First-principles data

ordered Sc₀.₁₂₅Al₀.₈₇₅N in Cm, Taᵢ, an ordered alloy
functional: r²SCAN
net atomic charge of Ta from Bader analysis, defect charge state 0: 0.47 e
net atomic charge of Ta from Bader analysis, defect charge state -1: 0.12 e